Relaxed structures from a DFT study of the etch step (*N)2Si(OH)2 + H2O(g) + H2O(g) → (*N)Si(OH)3 + *NH + H2O(g) (H2O breaking the Si-N back bond, with a second H2O as the proton's relay; once the site has reacted with 1 H2O; the site also has a dative bond to *NH2) on β-Si3N4(0001) with 6.0 NH2 and 6.0 NH per nm²

They can include metastable forms, forms that only their symmetry keeps from distorting, and reference structures, such as a clean host or a free molecule. Many lattices were held, and may come from another functional. Learned potentials proposed many of the starting structures, and made any amorphous part.

A slab (50 H, 68 N, 4 O and 45 Si atoms), relaxed in r2SCAN+rVV10 with the first 60 atoms held:
167
Lattice="13.1581 0 0 -6.5791 11.3953 0 0 0 27.5" pbc="T T F"
H 10.907 0.976 6
H 6.859 1.361 6
H 1.971 1.461 6
H 4.328 4.775 6
H 0.28 5.159 6
H 8.55 5.26 6
H -2.251 8.573 6
H 6.859 8.958 6
H 1.971 9.058 6
H 4.546 1.866 6.36
H -0.657 2.727 6.36
H 9.269 3.005 6.359
H -2.033 5.664 6.36
H 5.922 6.525 6.36
H 2.689 6.803 6.359
H 4.546 9.463 6.36
H -0.657 10.323 6.36
H -3.89 10.602 6.359
N 8.772 0 7.197
Si 10.487 0.212 7.197
Si 7.731 1.379 7.197
Si 1.52 2.207 7.197
N -0.203 2.392 7.197
N 4.609 2.426 7.197
N 8.752 2.779 7.197
N 2.193 3.798 7.197
Si 3.908 4.011 7.197
Si 1.152 5.177 7.197
Si 8.099 6.006 7.197
N -1.97 6.225 7.197
N 6.376 6.191 7.197
N 2.173 6.577 7.197
N -4.386 7.597 7.197
Si -2.672 7.809 7.197
Si 7.731 8.975 7.197
Si 1.52 9.804 7.197
N -0.203 9.989 7.197
N 4.609 10.023 7.197
N -4.406 10.375 7.197
N 4.386 0 8.649
N 10.985 1.02 8.649
N 1.97 1.372 8.649
N 6.783 1.406 8.649
Si 5.059 1.591 8.649
Si -1.152 2.42 8.649
Si 9.251 3.586 8.649
N -2.193 3.799 8.649
N 4.406 4.818 8.649
N 0.203 5.205 8.649
N 8.549 5.171 8.649
Si -1.52 5.389 8.649
Si 5.427 6.218 8.649
Si 2.672 7.384 8.649
N 4.386 7.597 8.649
N -2.173 8.617 8.649
N 1.97 8.969 8.649
N 6.782 9.003 8.649
Si 5.059 9.188 8.649
Si -1.152 10.017 8.649
Si -3.908 11.183 8.649
Si 10.504 0.197 10.111
Si 7.741 1.378 10.097
Si 1.519 2.19 10.145
N -0.217 2.401 10.104
N 4.619 2.414 10.089
N 8.756 2.786 10.09
N 2.19 3.785 10.118
Si 3.907 3.996 10.098
Si 1.162 5.175 10.095
Si 8.074 6.009 10.099
N -1.966 6.223 10.082
N 6.352 6.183 10.099
N 2.172 6.586 10.089
N 8.769 7.597 10.133
Si -2.67 7.806 10.098
Si 7.739 8.99 10.099
Si 1.51 9.802 10.102
N -0.215 9.99 10.092
N 4.63 10.011 10.098
N -4.388 10.383 10.092
N 2.205 11.391 10.127
N 6.808 1.411 11.549
Si -1.218 2.44 11.502
Si 9.221 3.607 11.542
N 0.203 5.193 11.543
Si -1.508 5.4 11.528
N 4.398 0.007 11.643
N 11.01 1.001 11.581
N 1.92 1.347 11.617
Si 5.089 1.6 11.551
N 10.932 3.825 11.597
N 4.367 4.803 11.55
N 8.511 5.174 11.556
Si 5.388 6.188 11.555
Si 2.661 7.393 11.552
N 4.38 7.592 11.638
N -2.162 8.596 11.555
N 1.947 8.965 11.553
N 6.802 9.014 11.558
Si 5.077 9.174 11.557
Si -1.156 10.008 11.555
Si -3.898 11.195 11.553
N 4.626 2.491 12.917
N 8.756 2.73 12.933
N -2.007 6.246 12.92
N 6.398 6.215 12.934
N 2.17 6.506 12.926
N -0.156 10.011 12.941
N 4.559 10.024 12.937
N -4.326 10.247 12.925
Si 7.73 1.36 13.015
N -0.294 2.618 13.019
Si 3.823 3.996 13.007
Si 1.162 5.134 12.995
Si 8.083 5.997 13.01
Si -2.675 7.811 13.013
Si 7.738 8.916 13.009
Si 1.542 9.805 13.017
N 8.772 0.002 13.144
Si 10.482 0.195 13.058
N 2.11 3.715 13.122
Si 1.481 2.011 13.228
N 8.782 7.56 13.185
H -0.456 3.559 13.394
H 4.26 1.875 13.64
H -2.339 5.612 13.639
H 2.929 6.445 13.61
H 6.045 6.871 13.631
H 4.127 9.389 13.61
H -3.547 10.155 13.581
H -0.486 10.699 13.619
H -0.847 2.02 13.659
H 9.423 2.855 13.69
H -5.431 11.255 13.752
O 0.607 0.661 13.903
N 6.749 1.295 14.432
N 4.227 4.923 14.405
N 0.151 5.127 14.424
N -2.23 8.699 14.426
N 6.74 8.885 14.413
N 2.119 8.987 14.416
N 11.03 0.871 14.525
O 2.622 1.76 14.548
N 8.537 5.147 14.474
H -1.252 8.931 14.539
H 6.056 9.625 14.51
H 6.083 2.038 14.595
H 8.036 4.269 14.578
H 5.204 5.115 14.573
H -0.328 6.004 14.595
H 1.837 8.035 14.597
H 11.988 0.658 14.79
H 2.37 0.944 14.993
H 10.667 1.683 15.009
H -1.506 4.163 15.127
H 10.102 4.36 15.102
H 0.704 4.845 15.237
H 7.239 1.031 15.277
H 3.734 4.673 15.256
H 8.325 5.734 15.277
H -2.638 8.362 15.288
H 7.238 8.735 15.281
H 2.202 9.54 15.258
O 10.811 3.744 15.391
H 2.299 3.042 15.723
O 2.102 3.787 16.338
H 1.956 3.379 17.196

A slab (50 H, 68 N, 4 O and 45 Si atoms), relaxed in r2SCAN+rVV10 with the first 60 atoms held:
167
Lattice="13.1581 0 0 -6.5791 11.3953 0 0 0 27.5" pbc="T T F"
H 10.907 0.976 6
H 6.859 1.361 6
H 1.971 1.461 6
H 4.328 4.775 6
H 0.28 5.159 6
H 8.55 5.26 6
H -2.251 8.573 6
H 6.859 8.958 6
H 1.971 9.058 6
H 4.546 1.866 6.36
H -0.657 2.727 6.36
H 9.269 3.005 6.359
H -2.033 5.664 6.36
H 5.922 6.525 6.36
H 2.689 6.803 6.359
H 4.546 9.463 6.36
H -0.657 10.323 6.36
H -3.89 10.602 6.359
N 8.772 0 7.197
Si 10.487 0.212 7.197
Si 7.731 1.379 7.197
Si 1.52 2.207 7.197
N -0.203 2.392 7.197
N 4.609 2.426 7.197
N 8.752 2.779 7.197
N 2.193 3.798 7.197
Si 3.908 4.011 7.197
Si 1.152 5.177 7.197
Si 8.099 6.006 7.197
N -1.97 6.225 7.197
N 6.376 6.191 7.197
N 2.173 6.577 7.197
N -4.386 7.597 7.197
Si -2.672 7.809 7.197
Si 7.731 8.975 7.197
Si 1.52 9.804 7.197
N -0.203 9.989 7.197
N 4.609 10.023 7.197
N -4.406 10.375 7.197
N 4.386 0 8.649
N 10.985 1.02 8.649
N 1.97 1.372 8.649
N 6.783 1.406 8.649
Si 5.059 1.591 8.649
Si -1.152 2.42 8.649
Si 9.251 3.586 8.649
N -2.193 3.799 8.649
N 4.406 4.818 8.649
N 0.203 5.205 8.649
N 8.549 5.171 8.649
Si -1.52 5.389 8.649
Si 5.427 6.218 8.649
Si 2.672 7.384 8.649
N 4.386 7.597 8.649
N -2.173 8.617 8.649
N 1.97 8.969 8.649
N 6.782 9.003 8.649
Si 5.059 9.188 8.649
Si -1.152 10.017 8.649
Si -3.908 11.183 8.649
Si 10.505 0.194 10.107
Si 7.741 1.378 10.097
Si 1.519 2.19 10.142
N -0.218 2.401 10.103
N 4.618 2.411 10.09
N 8.755 2.786 10.09
N 2.19 3.785 10.118
Si 3.908 3.995 10.098
Si 1.161 5.175 10.096
Si 8.076 6.01 10.105
N -1.962 6.225 10.085
N 6.352 6.183 10.096
N 2.172 6.586 10.088
N 8.769 7.598 10.122
Si -2.672 7.806 10.098
Si 7.74 8.988 10.098
Si 1.508 9.8 10.104
N -0.216 9.988 10.094
N 4.631 10.011 10.098
N -4.389 10.383 10.092
N 2.208 11.39 10.137
N 6.806 1.391 11.546
Si 5.087 1.591 11.549
Si -1.225 2.451 11.493
Si 9.209 3.62 11.542
N 4.367 4.802 11.548
Si -1.508 5.404 11.532
Si 2.671 7.393 11.546
N 4.391 0.001 11.645
N 11.016 1.003 11.581
N 1.915 1.346 11.614
N 10.926 3.83 11.589
N 0.207 5.194 11.55
N 8.509 5.185 11.561
Si 5.394 6.186 11.553
N 4.385 7.593 11.631
N -2.162 8.589 11.558
N 1.947 8.963 11.556
N 6.804 9.015 11.555
Si 5.085 9.171 11.556
Si -1.162 10.001 11.556
Si -3.906 11.19 11.556
N 4.628 2.483 12.916
N 8.752 2.714 12.911
N -1.994 6.24 12.936
N 6.39 6.201 12.933
N 2.195 6.504 12.923
N -0.161 10.009 12.943
N 4.552 10.028 12.931
N -4.349 10.256 12.933
Si 10.468 0.196 13.026
Si 7.722 1.36 13.016
N -0.289 2.652 13.003
Si 3.835 3.992 13.007
Si 1.183 5.138 12.995
Si -2.68 7.801 13.017
Si 7.738 8.902 13.009
Si 1.534 9.793 13.021
N 2.12 3.711 13.128
Si 8.073 5.984 13.054
Si 1.479 2.012 13.217
N 8.785 7.553 13.155
N 2.187 11.389 13.18
H -0.437 3.609 13.331
H 4.254 1.866 13.635
H 2.965 6.426 13.594
H 6.025 6.831 13.645
H 4.132 9.391 13.609
H -3.571 10.164 13.591
H -0.497 10.694 13.621
H -0.832 2.102 13.678
H 9.295 2.963 13.73
H -2.233 5.598 13.686
H -5.503 11.263 13.739
O 0.55 0.682 13.884
N 6.74 1.306 14.432
N 4.235 4.915 14.407
N 0.203 5.159 14.447
N -2.249 8.7 14.428
N 6.743 8.855 14.408
N 2.106 8.96 14.418
N 10.991 0.994 14.498
O 2.611 1.718 14.525
N 8.339 5.188 14.543
H 1.848 7.99 14.534
H 6.075 2.051 14.585
H 7.803 4.333 14.644
H 5.208 5.115 14.589
H -0.254 6.048 14.62
H -1.272 8.921 14.567
H 6.088 9.603 14.583
H 11.917 0.668 14.783
H 9.265 5.012 14.92
H 2.354 0.897 14.958
H 10.998 2.901 15.057
H -1.323 4.209 15.087
H 0.776 4.881 15.247
H 10.327 0.845 15.251
H 7.213 1.041 15.285
O -2.21 3.847 15.298
H 3.733 4.661 15.252
H -2.694 8.39 15.281
H 7.178 8.511 15.252
H 2.052 9.472 15.288
H 2.332 3.001 15.717
O 2.153 3.75 16.332
H 2.134 3.365 17.211

A slab (50 H, 68 N, 4 O and 45 Si atoms), relaxed in r2SCAN+rVV10 with the first 60 atoms held:
167
Lattice="13.1581 0 0 -6.5791 11.3953 0 0 0 27.5" pbc="T T F"
H 10.907 0.976 6
H 6.859 1.361 6
H 1.971 1.461 6
H 4.328 4.775 6
H 0.28 5.159 6
H 8.55 5.26 6
H -2.251 8.573 6
H 6.859 8.958 6
H 1.971 9.058 6
H 4.546 1.866 6.36
H -0.657 2.727 6.36
H 9.269 3.005 6.359
H -2.033 5.664 6.36
H 5.922 6.525 6.36
H 2.689 6.803 6.359
H 4.546 9.463 6.36
H -0.657 10.323 6.36
H -3.89 10.602 6.359
N 8.772 0 7.197
Si 10.487 0.212 7.197
Si 7.731 1.379 7.197
Si 1.52 2.207 7.197
N -0.203 2.392 7.197
N 4.609 2.426 7.197
N 8.752 2.779 7.197
N 2.193 3.798 7.197
Si 3.908 4.011 7.197
Si 1.152 5.177 7.197
Si 8.099 6.006 7.197
N -1.97 6.225 7.197
N 6.376 6.191 7.197
N 2.173 6.577 7.197
N -4.386 7.597 7.197
Si -2.672 7.809 7.197
Si 7.731 8.975 7.197
Si 1.52 9.804 7.197
N -0.203 9.989 7.197
N 4.609 10.023 7.197
N -4.406 10.375 7.197
N 4.386 0 8.649
N 10.985 1.02 8.649
N 1.97 1.372 8.649
N 6.783 1.406 8.649
Si 5.059 1.591 8.649
Si -1.152 2.42 8.649
Si 9.251 3.586 8.649
N -2.193 3.799 8.649
N 4.406 4.818 8.649
N 0.203 5.205 8.649
N 8.549 5.171 8.649
Si -1.52 5.389 8.649
Si 5.427 6.218 8.649
Si 2.672 7.384 8.649
N 4.386 7.597 8.649
N -2.173 8.617 8.649
N 1.97 8.969 8.649
N 6.782 9.003 8.649
Si 5.059 9.188 8.649
Si -1.152 10.017 8.649
Si -3.908 11.183 8.649
Si 10.507 0.197 10.11
Si 7.742 1.377 10.094
Si 1.516 2.192 10.141
N -0.219 2.402 10.107
N 4.618 2.414 10.088
N 8.755 2.784 10.086
N 2.19 3.786 10.118
Si 3.906 3.998 10.098
Si 1.16 5.177 10.097
Si 8.073 6.009 10.099
N -1.966 6.222 10.083
N 6.351 6.184 10.1
N 2.176 6.585 10.088
N 8.768 7.596 10.131
Si -2.671 7.803 10.097
Si 7.739 8.988 10.1
Si 1.51 9.8 10.103
N -0.215 9.989 10.092
N 4.631 10.011 10.101
N -4.389 10.381 10.09
N 2.208 11.39 10.132
N 6.804 1.402 11.543
Si 5.087 1.597 11.547
Si -1.217 2.45 11.512
Si 9.215 3.609 11.537
N 0.204 5.199 11.544
Si -1.508 5.402 11.535
Si -3.9 11.191 11.549
N 4.394 0.005 11.641
N 11.014 1.002 11.583
N 1.914 1.344 11.609
N 10.926 3.826 11.598
N 4.368 4.803 11.553
N 8.507 5.173 11.551
Si 5.397 6.184 11.563
Si 2.67 7.388 11.551
N 4.387 7.592 11.645
N -2.164 8.594 11.554
N 1.951 8.962 11.553
N 6.803 9.014 11.559
Si 5.081 9.174 11.562
Si -1.16 10.004 11.552
N 4.631 2.488 12.915
N 8.746 2.719 12.918
N -2.011 6.239 12.93
N 6.405 6.194 12.946
N 2.181 6.499 12.921
N -0.159 10.007 12.938
N 4.559 10.031 12.945
N -4.333 10.25 12.925
Si 10.473 0.198 13.04
Si 7.721 1.352 13.008
N -0.298 2.636 13.03
Si 3.821 3.989 13.005
Si 1.163 5.135 13.001
Si 8.096 5.982 13.024
Si -2.675 7.806 13.012
Si 7.738 8.908 13.011
Si 1.536 9.793 13.015
N 2.111 3.708 13.121
Si 1.466 2.012 13.206
N 8.782 7.557 13.18
N 2.187 11.387 13.156
H -0.426 3.589 13.413
H 4.258 1.869 13.632
H -2.411 5.602 13.618
H 2.936 6.444 13.609
H 4.125 9.393 13.614
H -3.553 10.155 13.58
H -0.496 10.689 13.618
H -0.876 2.081 13.69
H 9.432 2.824 13.658
H 6.05 6.841 13.65
H -5.459 11.24 13.686
O 0.567 0.641 13.857
N 6.741 1.292 14.426
N 4.214 4.903 14.417
N 0.15 5.097 14.399
N 8.654 5.144 14.433
N -2.237 8.709 14.421
N 6.742 8.886 14.415
N 2.106 8.964 14.413
N 10.936 1.049 14.476
O 2.609 1.722 14.513
H -1.255 8.917 14.547
H 6.067 9.633 14.516
H 6.086 2.042 14.598
H 8.232 4.244 14.622
H 5.187 5.081 14.621
H -0.472 5.873 14.568
H 1.816 8.007 14.563
H 2.425 0.878 14.94
H 11.735 0.724 15.01
H 10.182 1.253 15.117
H 3.685 4.656 15.247
H 0.605 4.764 15.244
H 7.196 0.977 15.272
H 8.638 5.72 15.266
H -2.66 8.381 15.28
H 7.237 8.731 15.284
H 2.125 9.495 15.272
H 0.426 0.752 15.57
H 2.279 2.89 15.763
O 1.949 3.526 16.443
O 0.258 0.855 16.536
H 0.482 1.78 16.703
H 2.369 3.261 17.266

A slab (50 H, 68 N, 4 O and 45 Si atoms), relaxed in r2SCAN+rVV10 with the first 60 atoms held:
167
Lattice="13.1581 0 0 -6.5791 11.3953 0 0 0 27.5" pbc="T T F"
H 10.907 0.976 6
H 6.859 1.361 6
H 1.971 1.461 6
H 4.328 4.775 6
H 0.28 5.159 6
H 8.55 5.26 6
H -2.251 8.573 6
H 6.859 8.958 6
H 1.971 9.058 6
H 4.546 1.866 6.36
H -0.657 2.727 6.36
H 9.269 3.005 6.359
H -2.033 5.664 6.36
H 5.922 6.525 6.36
H 2.689 6.803 6.359
H 4.546 9.463 6.36
H -0.657 10.323 6.36
H -3.89 10.602 6.359
N 8.772 0 7.197
Si 10.487 0.212 7.197
Si 7.731 1.379 7.197
Si 1.52 2.207 7.197
N -0.203 2.392 7.197
N 4.609 2.426 7.197
N 8.752 2.779 7.197
N 2.193 3.798 7.197
Si 3.908 4.011 7.197
Si 1.152 5.177 7.197
Si 8.099 6.006 7.197
N -1.97 6.225 7.197
N 6.376 6.191 7.197
N 2.173 6.577 7.197
N -4.386 7.597 7.197
Si -2.672 7.809 7.197
Si 7.731 8.975 7.197
Si 1.52 9.804 7.197
N -0.203 9.989 7.197
N 4.609 10.023 7.197
N -4.406 10.375 7.197
N 4.386 0 8.649
N 10.985 1.02 8.649
N 1.97 1.372 8.649
N 6.783 1.406 8.649
Si 5.059 1.591 8.649
Si -1.152 2.42 8.649
Si 9.251 3.586 8.649
N -2.193 3.799 8.649
N 4.406 4.818 8.649
N 0.203 5.205 8.649
N 8.549 5.171 8.649
Si -1.52 5.389 8.649
Si 5.427 6.218 8.649
Si 2.672 7.384 8.649
N 4.386 7.597 8.649
N -2.173 8.617 8.649
N 1.97 8.969 8.649
N 6.782 9.003 8.649
Si 5.059 9.188 8.649
Si -1.152 10.017 8.649
Si -3.908 11.183 8.649
Si 10.5 0.191 10.099
Si 7.748 1.374 10.091
N -0.221 2.403 10.083
N 4.624 2.421 10.086
N 8.759 2.785 10.088
N 2.191 3.777 10.142
Si 3.907 4.001 10.101
Si 1.162 5.169 10.1
Si 8.079 6.014 10.097
N -1.949 6.223 10.091
N 6.356 6.192 10.094
N 2.171 6.583 10.09
N -4.385 7.601 10.13
Si -2.665 7.805 10.101
Si 7.744 8.998 10.103
Si 1.504 9.796 10.103
N -0.218 9.99 10.094
N 4.627 10.009 10.095
N -4.392 10.397 10.103
N 2.206 11.383 10.125
Si 1.507 2.179 10.159
N 6.819 1.388 11.538
Si 5.107 1.614 11.545
Si -1.218 2.44 11.471
Si 9.219 3.612 11.54
N 4.365 4.832 11.542
Si -1.496 5.396 11.545
N 4.391 0.028 11.645
N 11.004 0.998 11.567
N 1.867 1.345 11.65
N 10.934 3.822 11.605
N 0.222 5.168 11.562
N 8.513 5.179 11.551
Si 5.402 6.204 11.552
Si 2.663 7.383 11.555
N 4.38 7.598 11.642
N -2.167 8.607 11.555
N 1.944 8.958 11.557
N 6.799 9.018 11.558
Si 5.081 9.174 11.551
Si -1.169 10.024 11.554
Si -3.914 11.214 11.58
N -0.234 2.523 12.911
N 4.75 2.555 12.907
N 8.754 2.72 12.922
N -2.02 6.246 12.929
N 6.407 6.214 12.935
N 2.182 6.486 12.933
N -0.163 10.019 12.938
N 4.572 10.038 12.932
Si 10.464 0.194 13.02
Si 7.722 1.356 13.011
Si 3.908 4.022 13.016
Si 1.184 5.106 13.022
Si 8.098 6.004 13.016
Si -2.685 7.817 13.009
Si 7.722 8.949 13.024
Si 1.529 9.793 13.017
N -4.365 10.284 12.955
N 2.199 3.717 13.236
N 8.771 7.584 13.179
N 2.188 11.387 13.167
Si 1.61 2.062 13.317
H -0.39 3.433 13.384
H -0.75 1.933 13.569
H 4.332 1.901 13.588
H 9.46 2.786 13.648
H -2.448 5.611 13.604
H 2.944 6.446 13.615
H 6.062 6.88 13.627
H 4.164 9.402 13.619
H -3.552 10.095 13.55
H -0.495 10.708 13.614
O 2.937 1.286 14.117
H 2.716 0.355 14.238
N 6.759 1.282 14.436
N 0.119 5.033 14.374
N 4.298 4.954 14.424
N 8.653 5.162 14.427
N -2.246 8.725 14.412
N 6.716 8.873 14.426
N 2.1 8.962 14.414
N 10.97 1.011 14.466
H -0.551 5.779 14.497
H -1.268 8.947 14.539
H 6.088 2.012 14.627
H 8.251 4.247 14.588
H 5.275 5.143 14.599
H 1.805 8.005 14.556
H 6.068 9.638 14.557
O 0.718 1.603 14.782
H 11.875 0.787 14.872
H 10.273 1.041 15.197
H 7.209 0.936 15.271
H 3.828 4.629 15.259
H 0.482 4.687 15.253
H 8.59 5.726 15.266
H -2.68 8.425 15.274
H 7.234 8.707 15.28
H 2.09 9.49 15.276
H 1.3 1.23 15.46
H -0.109 2.591 15.912
H -1.338 3.188 16.643
O -0.409 2.975 16.775
O 1.077 0.737 17.507
H 0.465 1.497 17.521
H 1.763 0.961 18.141

A slab (48 H, 68 N, 3 O and 45 Si atoms), relaxed in r2SCAN+rVV10 with the first 60 atoms held:
164
Lattice="13.1581 0 0 -6.5791 11.3953 0 0 0 27.5" pbc="T T F"
H 10.907 0.976 6
H 6.859 1.361 6
H 1.971 1.461 6
H 4.328 4.775 6
H 0.28 5.159 6
H 8.55 5.26 6
H -2.251 8.573 6
H 6.859 8.958 6
H 1.971 9.058 6
H 4.546 1.866 6.36
H -0.657 2.727 6.36
H 9.269 3.005 6.359
H -2.033 5.664 6.36
H 5.922 6.525 6.36
H 2.689 6.803 6.359
H 4.546 9.463 6.36
H -0.657 10.323 6.36
H -3.89 10.602 6.359
N 8.772 0 7.197
Si 10.487 0.212 7.197
Si 7.731 1.379 7.197
Si 1.52 2.207 7.197
N -0.203 2.392 7.197
N 4.609 2.426 7.197
N 8.752 2.779 7.197
N 2.193 3.798 7.197
Si 3.908 4.011 7.197
Si 1.152 5.177 7.197
Si 8.099 6.006 7.197
N -1.97 6.225 7.197
N 6.376 6.191 7.197
N 2.173 6.577 7.197
N -4.386 7.597 7.197
Si -2.672 7.809 7.197
Si 7.731 8.975 7.197
Si 1.52 9.804 7.197
N -0.203 9.989 7.197
N 4.609 10.023 7.197
N -4.406 10.375 7.197
N 4.386 0 8.649
N 10.985 1.02 8.649
N 1.97 1.372 8.649
N 6.783 1.406 8.649
Si 5.059 1.591 8.649
Si -1.152 2.42 8.649
Si 9.251 3.586 8.649
N -2.193 3.799 8.649
N 4.406 4.818 8.649
N 0.203 5.205 8.649
N 8.549 5.171 8.649
Si -1.52 5.389 8.649
Si 5.427 6.218 8.649
Si 2.672 7.384 8.649
N 4.386 7.597 8.649
N -2.173 8.617 8.649
N 1.97 8.969 8.649
N 6.782 9.003 8.649
Si 5.059 9.188 8.649
Si -1.152 10.017 8.649
Si -3.908 11.183 8.649
N 8.766 0.001 10.128
Si 10.485 0.199 10.097
Si 7.737 1.396 10.102
Si 1.501 2.214 10.09
N -0.224 2.4 10.092
N 4.632 2.422 10.092
N 8.762 2.797 10.099
Si 3.917 4 10.115
Si 1.159 5.186 10.121
Si 8.082 6.003 10.1
N -1.935 6.216 10.102
N 6.357 6.182 10.093
N 2.179 6.591 10.093
N 8.774 7.591 10.131
Si -2.66 7.795 10.101
Si 7.742 8.982 10.1
Si 1.508 9.804 10.1
N -0.214 9.986 10.091
N 4.617 10.014 10.09
N -4.38 10.368 10.09
N 2.197 3.798 10.167
N 10.971 1.004 11.55
N 1.992 1.331 11.454
Si -1.179 2.409 11.539
Si 2.675 7.401 11.549
N -2.171 8.615 11.549
Si -3.88 11.183 11.536
N 6.794 1.433 11.557
Si 5.074 1.595 11.553
Si 9.25 3.612 11.559
N 4.395 4.804 11.582
N 0.247 5.192 11.601
N 8.539 5.185 11.555
Si -1.477 5.387 11.567
Si 5.412 6.213 11.554
N 4.393 7.608 11.633
N 1.957 8.973 11.554
N 6.805 9.05 11.559
Si 5.081 9.194 11.551
Si -1.145 10.005 11.554
N -2.187 3.807 11.656
N -2.169 11.391 11.656
H 2.188 1.969 12.222
N -0.206 2.386 12.941
N 4.516 2.453 12.922
N 8.755 2.732 12.941
N -2.048 6.264 12.916
N 6.452 6.28 12.899
N 2.218 6.507 12.923
N -0.147 10.006 12.939
N 4.573 10.061 12.934
Si 10.467 0.227 13.018
Si 7.721 1.37 13.017
Si 8.134 6.051 13.001
Si -2.677 7.845 13.012
Si 7.721 9.004 13.03
Si 1.546 9.8 13.02
N -4.411 10.401 12.985
H 0.265 1.501 13.091
Si 3.942 4.062 13.093
Si 1.159 5.181 13.113
N 8.764 0.003 13.175
N -4.379 7.648 13.176
H 4.148 1.799 13.61
H 9.503 2.702 13.633
N 2.239 3.868 13.552
H -2.441 5.643 13.623
H 2.965 6.502 13.618
H 6.093 6.929 13.599
H 4.169 9.425 13.625
H -3.616 10.254 13.618
H -0.487 10.693 13.614
H -0.728 2.647 13.765
H 1.974 0.555 14.025
H -0.434 6.263 14.345
N 6.712 1.305 14.418
N 4.554 4.969 14.414
H 5.545 5.16 14.439
N 8.675 5.214 14.416
N -2.23 8.746 14.415
N 6.724 8.924 14.436
N 2.115 8.97 14.422
N 10.862 1.079 14.48
H 8.347 4.264 14.536
N 0.2 5.488 14.512
O 2.313 1.244 14.638
H 6.059 2.063 14.565
H 1.816 8.016 14.576
H -1.252 8.958 14.554
H 6.052 9.667 14.572
H 11.809 1.155 14.825
H -0.36 4.712 14.84
Si 1.946 2.808 14.875
H 10.252 0.811 15.243
H 7.196 1.064 15.273
H 4.192 4.672 15.312
H 8.583 5.743 15.274
H -2.672 8.44 15.271
H 7.235 8.738 15.289
H 2.077 9.508 15.278
O 0.447 2.871 15.579
O 2.997 3.223 16.092
H 0.453 3.459 16.34
H 3.227 2.48 16.656

A slab (48 H, 68 N, 3 O and 45 Si atoms), relaxed in r2SCAN+rVV10 with the first 60 atoms held:
164
Lattice="13.1581 0 0 -6.5791 11.3953 0 0 0 27.5" pbc="T T F"
H 10.907 0.976 6
H 6.859 1.361 6
H 1.971 1.461 6
H 4.328 4.775 6
H 0.28 5.159 6
H 8.55 5.26 6
H -2.251 8.573 6
H 6.859 8.958 6
H 1.971 9.058 6
H 4.546 1.866 6.36
H -0.657 2.727 6.36
H 9.269 3.005 6.359
H -2.033 5.664 6.36
H 5.922 6.525 6.36
H 2.689 6.803 6.359
H 4.546 9.463 6.36
H -0.657 10.323 6.36
H -3.89 10.602 6.359
N 8.772 0 7.197
Si 10.487 0.212 7.197
Si 7.731 1.379 7.197
Si 1.52 2.207 7.197
N -0.203 2.392 7.197
N 4.609 2.426 7.197
N 8.752 2.779 7.197
N 2.193 3.798 7.197
Si 3.908 4.011 7.197
Si 1.152 5.177 7.197
Si 8.099 6.006 7.197
N -1.97 6.225 7.197
N 6.376 6.191 7.197
N 2.173 6.577 7.197
N -4.386 7.597 7.197
Si -2.672 7.809 7.197
Si 7.731 8.975 7.197
Si 1.52 9.804 7.197
N -0.203 9.989 7.197
N 4.609 10.023 7.197
N -4.406 10.375 7.197
N 4.386 0 8.649
N 10.985 1.02 8.649
N 1.97 1.372 8.649
N 6.783 1.406 8.649
Si 5.059 1.591 8.649
Si -1.152 2.42 8.649
Si 9.251 3.586 8.649
N -2.193 3.799 8.649
N 4.406 4.818 8.649
N 0.203 5.205 8.649
N 8.549 5.171 8.649
Si -1.52 5.389 8.649
Si 5.427 6.218 8.649
Si 2.672 7.384 8.649
N 4.386 7.597 8.649
N -2.173 8.617 8.649
N 1.97 8.969 8.649
N 6.782 9.003 8.649
Si 5.059 9.188 8.649
Si -1.152 10.017 8.649
Si -3.908 11.183 8.649
N 8.766 0.002 10.128
Si 10.485 0.199 10.097
Si 7.737 1.396 10.102
Si 1.5 2.214 10.091
N -0.224 2.4 10.092
N 4.631 2.422 10.091
N 8.762 2.797 10.098
Si 3.916 4 10.115
Si 1.159 5.187 10.123
Si 8.083 6.003 10.101
N -1.935 6.215 10.102
N 6.357 6.181 10.093
N 2.179 6.591 10.091
N 8.774 7.59 10.131
Si -2.66 7.794 10.102
Si 7.742 8.982 10.1
Si 1.508 9.804 10.1
N -0.215 9.986 10.091
N 4.618 10.015 10.09
N -4.379 10.368 10.09
N 2.196 3.798 10.168
N 1.988 1.328 11.454
Si -1.178 2.408 11.54
Si 2.679 7.402 11.544
Si -3.881 11.182 11.537
N 10.973 1.002 11.551
N 6.793 1.433 11.556
Si 5.072 1.595 11.552
Si 9.25 3.611 11.559
N 4.395 4.804 11.583
N 0.247 5.195 11.605
N 8.538 5.184 11.555
Si -1.477 5.385 11.568
Si 5.412 6.213 11.554
N 4.396 7.61 11.629
N -2.171 8.614 11.55
N 1.958 8.973 11.553
N 6.806 9.051 11.56
Si 5.083 9.195 11.551
Si -1.146 10.005 11.554
N -2.186 3.806 11.654
N -2.17 11.391 11.655
H 2.17 1.964 12.226
N -0.208 2.384 12.946
N 4.512 2.454 12.92
N 8.755 2.73 12.94
N -2.05 6.261 12.918
N 6.45 6.277 12.901
N 2.229 6.502 12.911
N -0.148 10.007 12.938
N 4.573 10.061 12.935
Si 10.466 0.226 13.02
Si 7.721 1.368 13.015
Si 8.132 6.049 13.002
Si -2.678 7.842 13.013
Si 7.721 9.003 13.031
Si 1.545 9.797 13.021
N -4.409 10.399 12.987
H 0.23 1.487 13.12
Si 3.938 4.063 13.093
Si 1.158 5.19 13.119
N 8.763 0 13.176
N -4.38 7.645 13.177
H 4.136 1.797 13.6
H 9.504 2.696 13.631
N 2.234 3.871 13.56
H -2.449 5.637 13.62
H 2.965 6.511 13.617
H 6.089 6.923 13.603
H 4.171 9.424 13.625
H -3.612 10.248 13.615
H -0.488 10.691 13.615
H -0.728 2.684 13.759
H 2.003 0.551 14.034
H -0.503 6.205 14.346
N 6.712 1.309 14.417
N 4.552 4.961 14.42
N 8.671 5.21 14.416
N -2.229 8.742 14.416
N 6.724 8.922 14.436
N 2.108 8.961 14.42
N 10.855 1.081 14.48
H 8.348 4.259 14.533
H 5.543 5.146 14.454
N 0.214 5.51 14.516
O 2.359 1.245 14.632
H 6.057 2.068 14.555
H 1.798 8.008 14.567
H -1.248 8.945 14.553
H 6.053 9.666 14.573
H 11.801 1.187 14.82
Si 1.949 2.801 14.873
H -0.2 4.715 14.983
H 10.251 0.816 15.248
H 7.199 1.082 15.274
H 4.176 4.673 15.315
H 8.579 5.737 15.275
H -2.666 8.427 15.272
H 7.235 8.734 15.289
H 2.052 9.493 15.279
O 0.436 2.86 15.556
O 2.962 3.212 16.124
H 0.5 3.167 16.465
H 3.33 2.446 16.572
